DFT results

r2SCAN run on orthorhombic In2RuLa (Cmcm, no. 63) finished: reflectance (λ = 450 nm) = 47 %, reflectance (λ = 550 nm) = 47 %, reflectance (λ = 633 nm) = 48 %, reflectance (λ = 650 nm) = 47 %